Simulation summary

a-ZrO<sub>2</sub> on a-Al<sub>2</sub>O<sub>3</sub>, O atom (bonded to 1 Al at 1.86 Å and 2 Zr at 2.09 to 2.14 Å; 2.3 Å from the defect's centre; 0.1 Å into the amorphous ZrO2 from the interface) at an O vacancy (charge +2; 1.8 Å into the amorphous ZrO2 from the interface) in a stack
functional: HSE06 ΔSCF
remark: atoms' shifts narrowly missed their lab check; one small model of the interface; includes a wider rearrangement of the stack
core-level O 1s binding-energy shift (relative to the mean line inside the amorphous ZrO2 without the defect): 1.03 eV

a-Ga-Zn-O (cation ratio Ga:Zn = 2:1), O atom (neighbours Ga at 1.85 Å (which has 4 O), Ga at 1.87 Å (4 O), Ga at 1.97 Å (5 O)) (the higher in initial-state shift of 2 such), defect-free, quenched sample 3
functional: HSE06 ΔSCF on r2SCAN geometries
remark: not checked against measurements; a learned potential made the glass
core-level O 1s binding-energy shift (relative to its element's mean in the defect-free film): 0.75 eV

monoclinic ZrO2 [P21/c], Mg on Zr's site next to N on O's site, charge +3, on the O site with 3 Zr at 2.05 to 2.16 Å, atom: O with 1 N at 1.28 Å, 1 Mg at 2.24 Å and 2 Zr at 2.44 to 2.59 Å, 1.3 Å from the defect
functional: r2SCAN ΔSCF
remark: such values missed their lab check; less sure, as charge may have moved towards the hole
core-level O 1s binding-energy shift (relative to the same site in the perfect crystal): 4.45 eV
core-level O 1s binding-energy shift (relative to the mean over O's sites in the perfect crystal): 4.23 eV
final-state (screening) part of the O 1s shift (relative to the same site in the perfect crystal): -0.02 eV

amorphous indium gallium zinc oxide with an atomic ratio of In:Ga:Zn = 1:3:6, O atom (neighbours Ga at 1.87 Å (which has 4 O), Zn at 1.99 Å (4 O), Zn at 2.02 Å (4 O), Zn at 2.26 Å (3 O); 3.45 Å from the defect) at an O vacancy (charge 0; the missing O was bonded to 4 Zn; nearest metals Zn at 1.6 Å, Zn at 1.8 Å, Zn at 1.8 Å, Zn at 2.9 Å and Zn at 3.1 Å)
functional: LAK ΔSCF on r2SCAN geometries
remark: not checked against measurements; a learned potential made the glass
core-level O 1s binding-energy shift (relative to its element's mean in the defect-free film): -0.03 eV

HfO<sub>2</sub>/SiO<sub>2</sub> dielectric stack on the (001) surface of Si<sub>0.5</sub>Ge<sub>0.5</sub> constrained in plane to the Si lattice constant, O atom (bonded to 2 Si at 1.61 to 1.65 Å with an angle of 148°; 2.2 Å from the defect's centre; 1.1 Å into the amorphous SiO2 from the Si0.5Ge0.5/SiO2 interface at the channel's upper face) at an O vacancy (charge 0; 0.1 Å into the amorphous SiO2 from the Si0.5Ge0.5/SiO2 interface at the channel's upper face) in a stack
functional: PBEsol ΔSCF on HSE06 geometries
remark: atoms' shifts narrowly missed their lab check; one small model of the interface; the alloy is an ordered stand-in
core-level O 1s binding-energy shift (relative to the mean line inside the amorphous SiO2 on the channel's upper face without the defect): -0.65 eV
initial-state part of the O 1s shift (relative to the mean line inside the amorphous SiO2 on the channel's upper face without the defect): 0.03 eV
final-state (screening) part of the O 1s shift (relative to the mean line inside the amorphous SiO2 on the channel's upper face without the defect): -0.68 eV

a-Ga-Zn-O (cation ratio Ga:Zn = 5:1), O atom (neighbours Ga at 1.88 Å (which has 4 O), Ga at 1.89 Å (4 O), Ga at 1.91 Å (4 O)), defect-free, quenched sample 5
functional: r2SCAN ΔSCF
remark: not checked against measurements; a learned potential made the glass
core-level O 1s binding-energy shift (relative to its element's mean in the defect-free film): 0.65 eV

Al<sub>2</sub>O<sub>3</sub> on the As-terminated (001) face of In<sub>0.5</sub>Ga<sub>0.5</sub>As, O atom (bonded to 3 Al at 1.72 to 1.93 Å; 4.1 Å from the defect's centre; 3.3 Å into the amorphous Al2O3 from the interface) at an O vacancy (charge 0; 2.8 Å into the amorphous Al2O3 from the interface) in a stack
functional: HSE06 ΔSCF
remark: atoms' shifts narrowly missed their lab check; one small model of the interface; the alloy is an ordered stand-in
core-level O 1s binding-energy shift (relative to the same atom without the defect): -0.26 eV

non-crystalline InGaZnO<sub>4</sub> formed by cooling at 3 kelvin per picosecond, O atom (neighbours Ga at 1.90 Å (which has 4 O), Zn at 1.96 Å (4 O), Ga at 1.97 Å (4 O), Zn at 2.12 Å (5 O); 3.67 Å from the defect) at interstitial H (charge -1; as H on metal; nearest metals Zn at 1.6 Å, Ga at 1.7 Å, Zn at 3.0 Å, Ga at 3.2 Å and In at 3.3 Å)
functional: HSE06 ΔSCF on r2SCAN geometries
remark: not checked against measurements; a learned potential made the glass; usually not the lowest form at this charge; without the cell's charged background, about 0.2 eV higher per unit of positive charge
core-level O 1s binding-energy shift (relative to its element's mean in the defect-free film): 0.18 eV

Al2O3 on 4H-SiC(0001), O atom (bonded to 3 Al at 1.90 to 1.93 Å; 2.5 Å from the defect's centre; 2.1 Å into the amorphous Al2O3 from the interface at the C face (000-1) of 4H-SiC) at an O vacancy (charge 0; 2.1 Å into the amorphous Al2O3 from the interface at the C face (000-1) of 4H-SiC) in a stack
functional: r2SCAN ΔSCF on HSE06 geometries
remark: atoms' shifts narrowly missed their lab check; one small model of the interface
core-level O 1s binding-energy shift (relative to the mean line inside the amorphous Al2O3 without the defect): -0.72 eV

h-boron nitride [P6<sub>3</sub>/mmc, no. 194], carbon-for-boron substitution complexed with an oxygen-for-nitrogen substitution, at the measured lattice, charge 0, atom: O with 2 B at 1.39 Å, part of the defect
functional: HSE06 ΔSCF on r2SCAN geometries
remark: such values missed their lab check
core-level O 1s binding-energy shift (relative to O on N's site at charge +1): -4.28 eV

MgO (magnesium oxide) [Fm-3m, no. 225], aluminum-for-magnesium substitution complexed with a lithium-for-magnesium substitution, charge 0, atom: O with 1 Al at 1.93 Å, 4 Mg at 2.06 to 2.22 Å and 1 Li at 2.18 Å, 1.9 Å from the defect
functional: r2SCAN ΔSCF
remark: such values missed their lab check
core-level O 1s binding-energy shift (relative to the perfect crystal): 0.07 eV
initial-state part of the O 1s shift (relative to the perfect crystal): 0.09 eV
final-state (screening) part of the O 1s shift (relative to the perfect crystal): -0.02 eV

o-phase Hf<sub>0.5</sub>Zr<sub>0.5</sub>O<sub>2</sub>(100) on an amorphous SiO<sub>2</sub> layer, O atom (bonded to 1 H at 0.96 Å, 2 Hf at 2.21 to 2.37 Å and 1 Zr at 2.29 Å; bonded to the added H; 4.5 Å into the orthorhombic Hf0.5Zr0.5O2 from the interface) at interstitial H (charge +1; 3.9 Å into the orthorhombic Hf0.5Zr0.5O2 from the interface) in a stack
functional: PBEsol ΔSCF on HSE06 geometries
remark: atoms' shifts narrowly missed their lab check; one small model of the interface; the alloy is an ordered stand-in
core-level O 1s binding-energy shift (relative to the mean line inside the orthorhombic Hf0.5Zr0.5O2 without the defect): 2.12 eV
initial-state part of the O 1s shift (relative to the mean line inside the orthorhombic Hf0.5Zr0.5O2 without the defect): 1.44 eV
final-state (screening) part of the O 1s shift (relative to the mean line inside the orthorhombic Hf0.5Zr0.5O2 without the defect): 0.68 eV

HfO<sub>2</sub> on (001) silicon, O atom (bonded to 1 Si at 1.61 Å and 1 Hf at 1.98 Å with an angle of 155°; 3.2 Å from the defect's centre; 0.9 Å into the amorphous HfO2 from the interface) at a Si dangling bond (backed by three Si) (charge 0; spin moment 1 μB; 0.7 Å into the Si from the interface) in a stack
functional: r2SCAN ΔSCF on HSE06 geometries
remark: atoms' shifts narrowly missed their lab check; one small model of the interface; the mean of any spin-split line
core-level O 1s binding-energy shift (relative to the same atom without the defect): -0.05 eV

amorphous Ga-Zn oxide (Ga:Zn = 1:2), O atom (neighbours Ga at 1.87 Å (which has 4 O), Zn at 1.90 Å (4 O), Zn at 2.03 Å (4 O); 3.64 Å from the defect) at an O vacancy (charge 0; the missing O was bonded to 1 Ga and 2 Zn; nearest metals Zn at 1.3 Å, Ga at 1.6 Å, Zn at 2.2 Å, Zn at 3.4 Å and Ga at 3.4 Å)
functional: r2SCAN ΔSCF
remark: not checked against measurements; a learned potential made the glass
core-level O 1s binding-energy shift (relative to its element's mean in the defect-free film): -0.69 eV

α-cristobalite SiO<sub>2</sub>(101) with 4.9 Q³ silanols/nm², O atom (in C12H21O5Ti; bonded to 2 O) of the adsorbed product of the step O-Ti(C5Me5)(OMe)2* + O3 → O-Ti(OMe)2(C5Me5O3)* (earlier: Ti(C5Me5)(OMe)3 binds at O-H and loses OMe as MeOH), coverage 0.61 per nm²
functional: HSE06 ΔSCF on r2SCAN+rVV10 geometries
remark: not checked against measurements; the product may have lower forms; less sure, as electrons probably drifted into a level that the hole pulls down
core-level O 1s binding-energy shift (relative to O bonded to 2 O in gaseous O3): -7.19 eV

non-crystalline HfO<sub>2</sub> confined between the (001) faces of two TiN electrodes, O atom (bonded to 3 Hf at 2.04 to 2.13 Å; 2.0 Å from the defect's centre; 3.5 Å into the amorphous HfO2 from the electrode's outer plane) at interstitial H (1.6 Å into the amorphous HfO2 from the electrode's outer plane) in a stack
functional: LAK ΔSCF on r2SCAN geometries
remark: atoms' shifts narrowly missed their lab check; one small model of the interface; the stack has a lower, rebuilt form; includes a wider rearrangement of the stack; atoms move off their sites; the shift's zero is unsure by a few tenths of an eV
core-level O 1s binding-energy shift (relative to the mean line 3 to 5.5 Å from the metal in the amorphous HfO2 without the defect): -0.34 eV

amorphous indium gallium zinc oxide with an atomic ratio of In:Ga:Zn = 3:2:1, O atom (neighbours Ga at 1.80 Å (which has 4 O), In at 2.10 Å (5 O), In at 2.16 Å (6 O)), defect-free, quenched sample 6
functional: r2SCAN ΔSCF
remark: not checked against measurements; a learned potential made the glass
core-level O 1s binding-energy shift (relative to its element's mean in the defect-free film): 0.18 eV

amorphous HfO2 on amorphous SiO2, O atom (bonded to 1 Si at 1.62 Å and 1 Hf at 1.98 Å with an angle of 130°; 2.4 Å from the defect's centre; 1.5 Å into the amorphous SiO2 from the interface) at interstitial H (charge -1; 1.5 Å into the amorphous SiO2 from the interface) in a stack
functional: HSE06 ΔSCF
remark: atoms' shifts narrowly missed their lab check; one small model of the interface
core-level O 1s binding-energy shift (relative to the same atom without the defect): -2.52 eV

a-In-Ga-O (cation ratio In:Ga = 3:1), O atom (neighbours Ga at 2.04 Å (which has 5 O), In at 2.15 Å (6 O), In at 2.18 Å (6 O), In at 2.22 Å (6 O)), defect-free, quenched sample 5
functional: HSE06 ΔSCF on r2SCAN geometries
remark: not checked against measurements; a learned potential made the glass
core-level O 1s binding-energy shift (relative to its element's mean in the defect-free film): 0.24 eV

amorphous Al2O3 on amorphous InGa3Zn2O8, O atom (bonded to 1 H at 0.96 Å, 1 Ga at 1.85 Å and 1 Zn at 2.10 Å; bonded to the added H; 1.9 Å into the amorphous InGa3Zn2O8 from the interface) at a Ga vacancy with added H (charge -2; 1.6 Å into the amorphous InGa3Zn2O8 from the interface) in a stack
functional: HSE06 ΔSCF
remark: atoms' shifts narrowly missed their lab check; one small model of the interface; includes a wider rearrangement of the stack; atoms move off their sites
core-level O 1s binding-energy shift (relative to the mean line inside the amorphous InGa3Zn2O8 without the defect): 1.47 eV

amorphous indium gallium zinc oxide with an atomic ratio of In:Ga:Zn = 3:1:1, O atom (neighbours In at 2.08 Å (which has 5 O), In at 2.20 Å (6 O), In at 2.22 Å (5 O), In at 2.34 Å (5 O); 2.47 Å from the defect) at an O vacancy (charge +2; the missing O was bonded to 3 In and 1 Zn; nearest metals In at 2.2 Å, In at 2.4 Å, Zn at 2.7 Å, In at 2.7 Å and Zn at 2.9 Å)
functional: r2SCAN ΔSCF
remark: not checked against measurements; a learned potential made the glass; without the cell's charged background, about 0.2 eV higher per unit of positive charge
core-level O 1s binding-energy shift (relative to its element's mean in the defect-free film): 0.50 eV

a-HfO<sub>2</sub> on a-Al<sub>2</sub>O<sub>3</sub>, O atom (bonded to 2 Al at 1.74 to 1.76 Å with an angle of 112°; 3.4 Å from the defect's centre; 4.8 Å into the amorphous Al2O3 from the other interface) at an O vacancy (charge 0; 5.1 Å into the amorphous Al2O3 from the interface) in a stack
functional: PBEsol ΔSCF on HSE06 geometries
remark: atoms' shifts narrowly missed their lab check; one small model of the interface
core-level O 1s binding-energy shift (relative to the mean line inside the amorphous Al2O3 without the defect): -0.47 eV
initial-state part of the O 1s shift (relative to the mean line inside the amorphous Al2O3 without the defect): -0.34 eV
final-state (screening) part of the O 1s shift (relative to the mean line inside the amorphous Al2O3 without the defect): -0.13 eV

amorphous In-Zn oxide (In:Zn = 1:2), O atom (neighbours Zn at 1.97 Å (which has 4 O), Zn at 2.08 Å (5 O), In at 2.17 Å (6 O), Zn at 2.37 Å (4 O); 2.57 Å from the defect) at interstitial H (charge -1; as H on metal; nearest metals Zn at 1.6 Å, In at 1.8 Å, Zn at 2.3 Å, Zn at 3.3 Å and In at 3.4 Å)
functional: LAK ΔSCF on r2SCAN geometries
remark: not checked against measurements; a learned potential made the glass; usually not the lowest form at this charge; without the cell's charged background, about 0.2 eV higher per unit of positive charge
core-level O 1s binding-energy shift (relative to its element's mean in the defect-free film): -0.68 eV

SiO<sub>2</sub> on (001) silicon, O atom (bonded to 2 Si at 1.61 to 1.63 Å with an angle of 147°; 3.1 Å from the defect's centre; 1.0 Å into the Si from the interface) at a Si dangling bond (backed by three Si, a model of the Pb1 centre) with B in place of the Si (charge 0; 1.1 Å into the Si from the interface) in a stack
functional: PBEsol ΔSCF on HSE06 geometries
remark: atoms' shifts narrowly missed their lab check; one small model of the interface
core-level O 1s binding-energy shift (relative to the same atom without the defect): -0.19 eV
initial-state part of the O 1s shift (relative to the same atom without the defect): -0.14 eV
final-state (screening) part of the O 1s shift (relative to the same atom without the defect): -0.05 eV

a-Al<sub>2</sub>O<sub>3</sub> on a-In<sub>3</sub>GaZn<sub>2</sub>O<sub>8</sub>, O atom (bonded to 2 Al at 1.70 to 1.72 Å with an angle of 145°; 2.6 Å from the defect's centre; 1.8 Å into the amorphous Al2O3 from the interface) at an O vacancy (charge 0; 0.6 Å into the amorphous In3GaZn2O8 from the interface) in a stack
functional: HSE06 ΔSCF
remark: atoms' shifts narrowly missed their lab check; one small model of the interface
core-level O 1s binding-energy shift (relative to the mean line inside the amorphous Al2O3 without the defect): -1.15 eV

a-In-Zn-O (cation ratio In:Zn = 5:1), O atom (neighbours In at 2.09 Å (which has 5 O), In at 2.12 Å (5 O), In at 2.24 Å (6 O), In at 2.50 Å (5 O); 2.54 Å from the defect) at interstitial H (charge -1; as H on metal; nearest metals In at 1.8 Å, In at 2.2 Å, In at 2.8 Å, In at 3.0 Å and In at 3.3 Å)
functional: r2SCAN ΔSCF
remark: not checked against measurements; a learned potential made the glass; the structure isn't a minimum in HSE06; usually not the lowest form at this charge; without the cell's charged background, about 0.2 eV higher per unit of positive charge
core-level O 1s binding-energy shift (relative to its element's mean in the defect-free film): -0.23 eV

C-type yttria, zirconium-for-yttrium substitution complexed with an yttrium vacancy, charge -2, on the Y site with 6 O at 2.28 Å and the Y site with 6 O at 2.25 to 2.33 Å, atom: O with 3 Y at 2.13 to 2.24 Å, 2.6 Å from the defect
functional: PBEsol ΔSCF on r2SCAN geometries
remark: such values missed their lab check
core-level O 1s binding-energy shift (relative to the perfect crystal): -1.22 eV

(001) facet of monoclinic-phase HfO<sub>2</sub>, fluorinated to 7.6 bridging F per nm², O atom (bonded to C, and to Hf of the surface) of intact adsorbed HCOOH, coverage 0.95 per nm²
functional: r2SCAN ΔSCF on r2SCAN+rVV10 geometries
remark: not checked against measurements; one of several forms of this termination; the surface is metastable, as it has a lower form
core-level O 1s binding-energy shift (relative to O bonded to C in gaseous HCOOH): -0.20 eV
initial-state part of the O 1s shift (relative to O bonded to C in gaseous HCOOH): 1.49 eV
final-state (screening) part of the O 1s shift (relative to O bonded to C in gaseous HCOOH): -1.69 eV

amorphous Al2O3 between TiN(001) electrodes with 5.2 more O per nm², O atom (bonded to 3 Al at 1.87 to 1.93 Å and 1 Ti at 2.20 Å; bonded to the added Al; 2.1 Å into the amorphous Al2O3 from the electrode's outer plane) at Al on N's site (2.1 Å into the amorphous Al2O3 from the electrode's outer plane) in a stack
functional: LAK ΔSCF on r2SCAN geometries
remark: atoms' shifts narrowly missed their lab check; one small model of the interface; the stack has a lower, rebuilt form; includes a wider rearrangement of the stack; atoms move off their sites; the shift's zero is unsure by a few tenths of an eV
core-level O 1s binding-energy shift (relative to the mean line 3 to 5.5 Å from the metal in the amorphous Al2O3 without the defect): 1.25 eV

amorphous indium gallium zinc oxide with an atomic ratio of In:Ga:Zn = 10:1:1, O atom (of a hydroxyl; neighbours Zn at 2.00 Å (which has 5 O), In at 2.26 Å (6 O), In at 2.33 Å (6 O); H at 0.979 Å; 0.98 Å from the defect) at an O vacancy holding two H (charge +2; as one H on metal and a hydroxyl; the missing O was bonded to 3 In and 1 Ga; nearest metals Ga at 1.8 Å, In at 2.2 Å, In at 2.5 Å, In at 2.8 Å and In at 3.6 Å)
functional: HSE06 ΔSCF on r2SCAN geometries
remark: a learned potential made the glass; includes a lasting rearrangement of the glass; without the cell's charged background, about 0.2 eV higher per unit of positive charge
core-level O 1s binding-energy shift (relative to its element's mean in the defect-free film): 1.50 eV

glassy Ga<sub>2</sub>O<sub>3</sub>, O atom (neighbours Ga at 1.76 Å (which has 4 O), Ga at 1.90 Å (4 O), Ga at 2.05 Å (6 O); 3.6 Å from the defect) at an O vacancy with one H 2.3 Å away (charge -1; as H on metal; the missing O was bonded to 3 Ga; the metals nearest to the vacant site are Ga at 1.0 Å, Ga at 1.7 Å, Ga at 3.0 Å, Ga at 3.5 Å and Ga at 3.6 Å)
functional: LAK ΔSCF on r2SCAN geometries
remark: not checked against measurements; a learned potential made the glass; metals trap two of the electrons; includes a lasting rearrangement of the glass; without the cell's charged background, about 0.2 eV higher per unit of positive charge
core-level O 1s binding-energy shift (relative to its element's mean in the defect-free film): -0.72 eV

bare Cu(111), O atom (in CO; bonded to C; one of 2 alike) of the adsorbed product of the step Co(C5H5)(CO)* → Co(C5H5)* + CO* (earlier: CoCp(CO)2 dissociates at its bond to CO), coverage 1.14 per nm²
functional: PBEsol ΔSCF on r2SCAN+rVV10 geometries
remark: not checked against measurements; may be in another magnetic state; the product may have lower forms
core-level O 1s binding-energy shift (relative to O bonded to C in gaseous CoCp(CO)2, after adding the adsorbate-free surface's work function): -2.72 eV